DFT results

Formula & Space group & System & Theory & Remark & Axial hyperfine parameter b of ⁹¹Zr (defined by A∥ = a + 2b) [MHz] \\
\hline
monoclinic zirconium oxide & No. 14 & Ru$_{Zr}$ center, charge 0, spin 1, about C1 symmetry, nucleus: Zr with 7 O at 2.05 to 2.26 Å, 3.17 Å from the atom with the most spin & DD-PBE0 on HSE06 geometries & hardly checked against measurements for such a metal; the isotropic part lacks core polarization & -1.03 \\